First-principles data

* PbHgSSe in P3m1: PET-OMat-S (machine-learned potential) minimum optical phonon frequency ω_min at the Γ point (imaginary modes negative) 15.49 cm⁻¹
* TaNi2Si2 in I4/mmm: SevenNet-l3i5 (machine-learned potential) minimum optical phonon frequency ω_min at the Γ point (imaginary modes negative) 107.7 cm⁻¹
* In4NPSb2 in P3m1: PET-MAD-S 1.6 (machine-learned potential) minimum optical phonon frequency ω_min at the Γ point (imaginary modes negative) 26.59 cm⁻¹
* Cd3Hg4S3Se4 in R3m: MACE-MPA-0 (machine-learned potential) minimum optical phonon frequency ω_min at the Γ point (imaginary modes negative) -74.44 cm⁻¹